Computed values

When CaS2 [Pa-3] is calculated with r2SCAN (remark: doubtful: it includes the strain energy of another functional's geometry), the energy relative to the Pna21 structure is -12.02 meV/atom.